## Ce2NTe (space group #166)
r2SCAN meta-GGA results
net magnetic moment: 0.0 μB/atom

## EuSnF7 (europium tin fluoride) (space group #4)
r2SCAN meta-GGA results
net magnetic moment: 0.7 μB/atom

## EuB2O4 (space group #43)
r2SCAN meta-GGA results
remark: the magnetic order is undecided
net magnetic moment: 1.0 μB/atom

## Mn2Se3 (manganese selenide) (space group #164)
r2SCAN meta-GGA results
net magnetic moment: 1.6 μB/atom